Calculated properties

Task: estimate the HSE06 hybrid DFT result for K₄Sm₃BiS₈ (R3̄m) (remark: 4f levels left out).
Answer: computed band gap 3.1 eV

Task: estimate the r2SCAN meta-GGA result for AuZn8 (I4/mmm) (remark: elastically unstable).
Answer: density 9.15 g/cm³

Task: estimate the r2SCAN meta-GGA result for Sr₃YTi₂O₉ (P3̄m1).
Answer: mean Bader charge (Sr) 1.64 e, mean Bader charge (Y) 2.19 e, mean Bader charge (Ti) 2.34 e and mean Bader charge (O) -1.31 e

Task: estimate the HSE06 hybrid DFT result for AgCrSnCl6 (P312).
Answer: sizes of the largest moments within atomic spheres (Cr) 2.79 μB

Q: What does r2SCAN meta-GGA give for CrFeRu2 (P4/mmm)?
A: The unscreened plasma energy of free electrons is 6.46 eV, the least unscreened plasma energy over polarisations is 6.03 eV, the lowest plasmon is 9.63 eV, the plasmonic quality −ε1/ε2 at 633 nm is 0.06, the sunlight absorbed by an opaque piece is 30 % and the daylight through a 10 nm film is 11 %.

Q: What does r2SCAN+U give for Na₃Sr₂MoO₆ (C2/m)?
A: The field gradient Vzz (Sr) is 7.65 ×10²¹ V/m², the field gradient's asymmetry (Sr) is 0.37, the quadrupole coupling size (Sr) is 56.4 MHz, the highest NQR line (Sr) is 9.30 MHz, the field gradient Vzz (Mo) is 15.3 ×10²¹ V/m² and the field gradient's asymmetry (Mo) is 0.33.

Q: What does r2SCAN meta-GGA give for UCoB4 (Pbam)?
A: The elastic constant (C11) is 551 GPa, the elastic constant (C12) is 81.1 GPa, the elastic constant (C13) is 99.4 GPa, the elastic constant (C22) is 547 GPa, the elastic constant (C23) is 92.7 GPa and the elastic constant (C33) is 342 GPa.

Q: What does r2SCAN meta-GGA give for Sm₂O₂Te (I4/mmm)?
A: The field gradient Vzz (O) is 0.77 ×10²¹ V/m², the field gradient's asymmetry (O) is 0.00, the quadrupole coupling size (O) is 0.474 MHz, the highest NQR line (O) is 0.142 MHz, the field gradient Vzz (Te) is -2.18 ×10²¹ V/m² and the field gradient's asymmetry (Te) is 0.00.